cubic Y$_2$O$_3$ [Ia$\bar{3}$], Ca dopant on an Y site (Ca$_{Y}$), charge 0, spin 1/2, on the Y site with 6 O at a mean 2.28 Å, about C1 symmetry, nucleus: O with 4 Y at 2.25 to 2.33 Å, 2.84 Å from the atom with the most spin by PBEsol on HSE06 geometries (remark: a lower, rearranged state exists) -> a$_{iso}$(¹⁷O) -4.14 MHz, ¹⁷O anisotropic HFCC A$_{aniso}$ (A∥ = A$_{iso}$ + 2A_aniso) -13.5 MHz, net spin within the atom's Voronoi cell 0.089 electrons
SiO$_2$(10$\bar{1}$0) α-quartz surface bearing 7.6 vicinal silanols/nm², reaction O-H* + InMe3 → O-InMe2* + CH4 (first ligand exchange), 1.31 nm² cell by ωB97M-V//r²SCAN+rVV10 with a CCSD(T) cluster correction (remark: not checked against measurements) -> E$_{ads}$ before reaction (negative = bound) -0.79 eV, E(separated products) − E(separated reactants) -2.10 eV, energy change from separated reactants to products still adsorbed on the surface -2.29 eV, energy required to desorb the gaseous product 0.19 eV
wurtzite AlN, defect pair of a Zr dopant on an Al site and a Zn dopant on an Al site (Zr$_{Al}$–Zn$_{Al}$), charge +1, spin 1/2, about Cs symmetry, nucleus: N with 3 Al at 1.90 Å and 1 Zn at 2.18 Å, with the most spin by r²SCAN on HSE06 geometries (remark: in a test radical the isotropic part was over 25% off the all-electron value) -> isotropic hyperfine parameter A$_{iso}$ of ¹⁴N 31.3 MHz, ¹⁴N anisotropic hyperfine constant b (A∥ = a + 2b) 25.8 MHz
5-atom Zn cluster on TiN(111) terminated by a complete O layer at the positions of the next N layer, lowest form found, unreacted with the surface by GGA-PBEsol (remark: the same calculation in r2SCAN+rVV10 missed its lab check; a larger cell may hold a lower, longer shape; an idealized termination) -> energy gain per atom on clustering of isolated adatoms (positive if clustering is favorable) 0.78 eV, detachment energy of one atom to an isolated adatom 0.74 eV, formation energy per atom with respect to bulk metal 0.74 eV, E$_b$/n relative to isolated gas-phase atoms (positive = bound) 0.84 eV, fragmentation energy into adsorbed clusters of 3 and 2 atoms 0.48 eV
ordered Hf$_{0.5}$Zr$_{0.5}$O$_2$ [Pc], defect pair of an Y dopant on a Hf site and a La dopant on a Zr site (Y$_{Hf}$–La$_{Zr}$), polar orthorhombic phase, Hf and Zr in alternate (001) planes, charge -1, spin 1/2, about C1 symmetry, nucleus: La with 8 O at 2.27 to 2.84 Å, part of the defect, 2.33 Å from the atom with the most spin by HSE (remark: this charge is never the stable one; the isotropic part lacks core polarization) -> principal ¹³⁹La hyperfine coupling of smallest magnitude 56.2 MHz, intermediate-magnitude principal value of the HFC tensor A(¹³⁹La) 57.1 MHz, lanthanum-139 principal hyperfine constant A$_{zz}$ (largest in magnitude) 204 MHz
AlN (wurtzite), Ca content 8.33% and Zr content 8.33% of cation sites, (0001) film at +1% biaxial strain, one quasi-random Al40Ca4Zr4N48 cell, uniform polarization reversal through the layered hexagonal structure by r²SCAN (remark: the same calculation in r2SCAN+rVV10 missed its lab check; real films switch at far lower fields) -> ideal coercive field from the steepest point of the switching energy profile, forward 27.7 MV/cm, theoretical intrinsic coercivity from the steepest slope of the polarization-reversal path, backward 26.5 MV/cm
TiRuP [P$\bar{6}$2m] by LAK (remark: not checked against measurements; the lattice has imaginary phonons at 295 K in one or more functionals) -> (ρ₀λ)_a, constant mean free path 26.9 ×10⁻¹⁶ Ω m², c-axis ρ₀λ figure of merit in the constant-mean-free-path approximation 8.26 ×10⁻¹⁶ Ω m², product of bulk resistivity and electron mean free path, averaged over current directions, with constant mean free path 15.4 ×10⁻¹⁶ Ω m²
zincblende Si$_{0.5}$Ge$_{0.5}$, Hg dopant on a Si site (Hg$_{Si}$), an ordered alloy, charge 0, spin 1, about C3v symmetry, nucleus: Hg with 4 Ge at 2.49 to 2.59 Å, part of the defect, 2.59 Å from the atom with the most spin by DD-PBE0 on HSE06 geometries (remark: the ground state is unsure) -> net spin within the atom's Voronoi cell 0.203 electrons
amorphous In-Ga-Zn oxide (In:Ga:Zn = 1:4:1), O atom (neighbours Ga at 1.84 Å (which has 4 O), Ga at 1.89 Å (4 O), Zn at 1.96 Å (4 O)), defect-free, quenched sample 7 by r²SCAN (remark: not checked against measurements; a learned potential made the glass) -> O 1s XPS binding energy shift (initial-state approximation) referenced to the mean of all O sites in the defect-free film 0.10 eV
amorphous Ga-Zn mixed oxide with a molar Ga-to-Zn ratio of 1:1, O atom (neighbours Ga at 1.80 Å (which has 4 O), Ga at 1.84 Å (4 O), Zn at 2.30 Å (3 O); 3.47 Å from the defect) at an O vacancy holding one H (charge -1; as H on metal; the missing O was bonded to 1 Ga and 3 Zn; nearest metals Zn at 1.7 Å, Ga at 1.7 Å, Zn at 1.8 Å, Zn at 2.1 Å and Zn at 3.7 Å) by HSE06 ΔSCF on r²SCAN geometries (remark: not checked against measurements; a learned potential made the glass; it may ionize in a larger cell; metals trap two of the electrons; without the cell's charged background, about 0.2 eV higher per unit of positive charge) -> O 1s chemical shift in binding energy, referenced to the average of all O sites in the defect-free film -0.39 eV
amorphous SiO2 between TiN(001) electrodes with 1.7 more O per nm², O atom (bonded to 2 Si at 1.61 to 1.66 Å with an angle of 134°; 2.6 Å from the defect's centre; 3.7 Å into the amorphous SiO2 from the electrode's outer plane) at an O vacancy (3.9 Å into the amorphous SiO2 from the electrode's outer plane) in a stack by r²SCAN ΔSCF (remark: atoms' shifts narrowly missed their lab check; one small model of the interface) -> O 1s core-level shift relative to the same atom in the defect-free structure -0.34 eV
MgO [Fm-3m], Na on Mg's site, net spin 1 μB at charge 0 and 0 μB at charge -1 by HISS + one-dimensional multiphonon theory with HSE06 coupling (remark: from an extrapolated curve; near or past the s-wave limit, so it only shows fast capture; such values missed their lab check badly, and real capture can be far faster) -> direct multiphonon hole capture cross-section at room temperature, charge state -1 3.1e-13 cm²